Computed values

When K2TlGaTe4 (I-42m) is calculated with HSE06, the computed bandgap is 0.96 eV.

We ran DD-r2SCANH with spin-orbit coupling on Ba4Lu2ScHO7I2 (I4mm) and found that its computed bandgap is 5.41 eV.

We ran HSE06 on Ba3Ca4H12BrCl (P-6) and found that its computed bandgap is 4.10 eV.

We ran HSE06 on NaCuReCl6 (P21) and found that its computed bandgap is 2.49 eV.

We ran HSE06 on DyY₃S₆ (P2₁/m, no. 11) (remark: 4f levels left out) and found that its computed bandgap is 1.52 eV.

We ran HSE06 on arsenopyrite-type RuAsS and found that its computed bandgap is 1.59 eV. Experimentally, it has an optical gap of 1.2 eV (arsenopyrite type, 298 K, approximate, diffuse reflectance).

When La₅Y₃O₁₂ (P1, no. 1) is calculated with HSE06, the computed bandgap is 5.39 eV.

We ran HSE06 on B₅C₂N₅ (Pmma, no. 51) and found that its computed bandgap is 2.42 eV.